First-principles data

| Crystal | System | Method | Remark | Theoretical band gap (counting any defect levels) [eV] |
|---|---|---|---|---|
| wurtzite-type Al₀.₇₅Sc₀.₂₅N with magnesium substituted on 4.17% and silicon on 4.17% of the cation sites | zero external stress, random alloy modelled by one Al₃₂Sc₁₂Si₂Mg₂N₄₈ SQS | HSE06 | this method missed its lab check | 4.46 |
| antipolar orthorhombic HfO₂ (space group Pbca) in which aluminum and gadolinium substitute for 3.12% and 3.12% of the cations, respectively, and 1.56% of the oxygen sites are left empty to compensate | zero external stress, random alloy modelled by one Hf₃₀AlGdO₆₃ SQS | r2SCAN | not checked against measurements; 4f levels left out | 4.70 |